DFT results

DD-r2SCAN gives a Rh atom occupying a Ga lattice site in GaInO<sub>4</sub>Zn (space group P2/m) (cation-ordered cell, M = 0 μB at charge +2, M = 1 μB at charge +1) (remark: a lower electronic state was found; such values missed their lab check) a vertical emission energy if radiative (electron capture at charge +2) of 1.81 eV and a vertical photoionization energy (hole release from charge +2) of 2.27 eV.
HSE06 on r2SCAN geometries predicts that an O atom (bonded to 1 Ga and 3 Zn; to 1 Ga and 2 Zn without the defect; 3.11 Å from the defect) at interstitial H (charge -1; as a hydroxyl; nearest metals Ga at 2.3 Å, Zn at 2.6 Å, Ga at 2.7 Å, Zn at 2.9 Å and Zn at 3.3 Å) in amorphous In-Ga-Zn oxide (In:Ga:Zn = 1:3:2) (remark: such values missed their lab check; a learned potential made the glass; metals trap two of the electrons, and in HSE06 such forms are almost never as stable as charge +1; the sign means little, as η is near 1) has a quadrupole coupling C_Q of ¹⁷O of 3.53 MHz.
LAK on r2SCAN geometries predicts that an O atom (bonded to 2 Ga and 1 Zn; 2.65 Å from the defect) at interstitial H (charge -1; as a hydroxyl; nearest metals Ga at 2.6 Å, In at 2.6 Å, Ga at 2.6 Å, In at 2.7 Å and Ga at 3.1 Å) in In-Ga-Zn oxide (amorphous, 2:2:1 metal atomic ratio) (remark: such values missed their lab check; a learned potential made the glass; it may ionize in a larger cell; metals trap two of the electrons, and in HSE06 such forms are almost never as stable as charge +1) has a quadrupole coupling C_Q of ¹⁷O of 4.85 MHz.
r2SCAN-D4//ωB97X-D3(BJ) gives the gas-phase dissociative ionization e⁻ + SiBr(OMe)2 → Si(OMe)2⁺ + Br + 2 e⁻ (remark: not checked against measurements) a thermochemical threshold energy at 0 K of 10.66 eV.
RPBE//r2SCAN+rVV10 gives the reaction CHO2* → CHO* + O* at a full inhibitor layer of HCOOH (bound by HCOOH → CHO2* + ½ H2; 5.6 per nm²) on bare TiN(100) (1.78 nm² cell) (remark: r2SCAN+rVV10 missed its lab check on layers' densities and losses) an activation barrier of 2.44 eV.
ωB97X-D3(BJ) gives gaseous Ir(C2H4)(C2H5)CpI a dipole moment of 5.68 D.
ωB97X-D3(BJ) gives gaseous AlEt3 (name: triethylaluminium) a Al-C distance (center to ligand) of 1.961 Å and a C-Al-C angle of 120 degrees.
RPBE//rev-vdW-DF2 gives the decomposition of the BO adsorbate to B and O adatoms on silicon-terminated CoSi<sub>2</sub>(111) (remark: only an estimate, as no saddle converged) an activation barrier from the adsorbed reactant of 2.03 eV.
transition-state theory on r2SCAN+rVV10 gives a single Cu adatom at a close-packed step on Cu(100) with Zn in every other edge site (remark: this method missed its lab check on barriers; the added element's arrangement is assumed; the prefactor is assumed, and may be tenfold off) a rate per path of descending the step by exchange (25 °C) of 880000 s⁻¹, a rate per path of descending the step by exchange (100 °C) of 1.9e+07 s⁻¹, a rate per path of descending the step by exchange (250 °C) of 6.2e+08 s⁻¹ and a rate per path of descending the step by exchange (400 °C) of 4.3e+09 s⁻¹.
scalar-relativistic MP2 gives the Kr–Mo pair (neutral atoms, isolated) (spin treatment: unrestricted, state: lowest found) (remark: unlike r2SCAN's) a net number of unpaired spins (1.3 Å apart) of 0.00.
ωB97M-V//ωB97X-D3(BJ) gives the gas-phase ion-pair formation e⁻ + dmamp → (CH3)2NCH2C(O)CH3⁺ + CH3⁻ + e⁻ (parent molecule: 1-dimethylamino-2-methyl-2-propoxyl radical) (remark: not checked against measurements) a thermochemical threshold energy at 0 K of 7.76 eV.
r2SCAN+rVV10//rev-vdW-DF2 predicts that SiCl<sub>2</sub>I<sub>2</sub>* → SiClI<sub>2</sub>* + Cl* on Si-terminated TiSi(210) (b < c < a) (remark: not checked against measurements; an adsorbate has partly split) has a reaction energy (each species adsorbed separately) of -0.83 eV.
PBE0-D3(BJ)//ωB97X-D3(BJ) predicts that the gas-phase ion-pair formation e⁻ + SCl2 → SCl⁺ + Cl⁻ + e⁻ (remark: not checked against measurements) has a thermochemical threshold energy at 0 K of 8.61 eV.
r2SCAN with spin–orbit coupling + Boltzmann transport with a constant mean free path predicts that NiSb<sub>3</sub>Zr<sub>5</sub> (space group P6<sub>3</sub>/mcm) (crystal structure from r2SCAN) (remark: the same calculation in r2SCAN missed its lab check; the mean Hall coefficient's sign depends on the scattering that is assumed; so anisotropic that a polycrystal's value can lie far from the mean) has an ordinary weak-field Hall coefficient at 295 K (negative if electron-like) (field along a) of 1.75 ×10⁻¹⁰ m³/C, an ordinary weak-field Hall coefficient at 295 K (negative if electron-like) (field along c) of 7.32 ×10⁻¹⁰ m³/C and an ordinary weak-field Hall coefficient at 295 K (negative if electron-like) (averaged over directions) of 3.61 ×10⁻¹⁰ m³/C.
scalar-relativistic r2SCAN gives the S–Ag pair (neutral atoms, isolated) (spin treatment: unrestricted, state: lowest found) a net number of unpaired spins (0.25 Å apart) of 1, a net number of unpaired spins (0.3 Å apart) of 3, a net number of unpaired spins (0.35 Å apart) of 1, a net number of unpaired spins (0.4 Å apart) of 1, a net number of unpaired spins (0.45 Å apart) of 1 and a net number of unpaired spins (0.5 Å apart) of 1.
r2SCAN+rVV10 gives Pca2₁ ZrO<sub>2</sub> with Y on 6.25% and Ta on 6.25% of the cation sites (film orientation (001), biaxial strain -2%, one Zr<sub>28</sub>Y<sub>2</sub>Ta<sub>2</sub>O<sub>64</sub> SQS, switching path: uniform, via tetragonal) (remark: not checked against measurements) a switching barrier of 41.8 meV per formula unit, an energy of the reversed state relative to the start, with the dopants left in place of -3.7 meV per formula unit and a spontaneous polarization (half the charge switched along c) of 59.6 μC/cm².
GGA-PBEsol gives interstitial B at the (112)[1-10] symmetric tilt grain boundary in C11b WSi2 (one solute atom per 0.82 nm²) (remark: not checked against measurements) a Rice-Wang change in the work of separation per solute atom (negative if embrittling) (solute left where the cleavage finds it) of -0.01 eV.
r2SCAN+rVV10 gives the etch step (*Si)SiCl3 + HF(g) + H2O(g) → *SiH + H2O(g) + SiCl3F(g) (HF breaking the last Si-Si back bond, with H2O as the proton's relay) on Si(111) covered by 1 ML H (one per top Si atom) (1.15 nm² slab cell) (remark: not checked against measurements) a co-adsorption energy of both molecules before reaction (negative if bound) of -0.79 eV, a reaction energy (from the separated reactants to the separated products) of -1.07 eV, a reaction energy (from the separated reactants to the adsorbed products, before desorption) of -1.47 eV and a desorption energy of both gaseous products of 0.41 eV.
optB88-vdW//rev-vdW-DF2 predicts that the reaction Rh(cod)Cp(g) + 13/4 chd(g) → Rh(s) + 65/12 C6H6(g) + 21/4 H2(g) (chd: 1,3-cyclohexadiene, cod: 1,5-cyclooctadiene) (remark: this method missed its lab check, putting depositions too far uphill) has an electronic reaction energy of -1.05 eV, a reaction free energy with each gas at 1 bar (200 °C) of -6.01 eV, a reaction free energy with each gas at 1 bar (300 °C) of -6.81 eV and a reaction free energy with each gas at 1 bar (400 °C) of -7.63 eV.
PBE0-D3(BJ)//ωB97X-D3(BJ) predicts that gaseous AlMe2(SMe) (name: (methanethiolato)dimethylaluminium) (remark: not checked against measurements) has a vertical ionization energy of 8.92 eV, an adiabatic ionization energy of 8.45 eV, an adiabatic electron affinity of 0.22 eV and an anion vertical detachment energy of 1.06 eV.
r2SCAN-D4//ωB97X-D3(BJ) predicts that the gas-phase dissociation Ti(NH2)(NMe2)2 → Ti(NMe2)2 + NH2 (remark: not checked against measurements) has a bond dissociation energy at 0 K of 3.97 eV.
HSE06 ΔSCF on r2SCAN+rVV10 geometries gives a Si atom (bonded to 3 C and N) of intact adsorbed SiMe3(NMe2) on clean AlN(10-10) (1.08 nm⁻² coverage) (remark: not checked against measurements; at best metastable, as a reacted form is lower) a core-level Si 2p3/2 binding-energy shift (relative to Si bonded to N and 3 C in gaseous SiMe3(NMe2)) of 0.29 eV.
B3LYP-D4/C-PCM gives the first transition state in the aqueous oxidation of the Si-Ge bond of SiH2(GeH3)-GeH3 (a cluster model of SiGe) by H2O2 (3 further explicit waters, etchant at 1 mol/L, multistep oxidation; at this point: Si-O forms and 2 H transfers) a Si-Ge distance (bond to the leaving group) of 2.409 Å, a magnitude of the imaginary frequency of 498 cm-1, a Si-O distance (forming bond) of 1.957 Å and an angle between the forming bond and the bond to the leaving group of 86 degrees.
PBE0-D3(BJ)/SMD//B3LYP-D4 gives the aqueous cleavage of the Si-O bond of Si(OSiH3)F2-OSiH3 (a cluster model of SiO2) by acid hydrolysis with H3O⁺ (3 further explicit waters, etchant at 1 mol/L, associative path) (remark: this method missed its lab check; the change with temperature is unreliable; probably too high, as the hydronium must stay beside the bond) a log10 of the Eyring rate per bond in s⁻¹ (80 °C, 1 mol/L of etchant) of -0.9 and a log10 of the Eyring rate per bond in s⁻¹ (160 °C, 1 mol/L of etchant) of -0.4.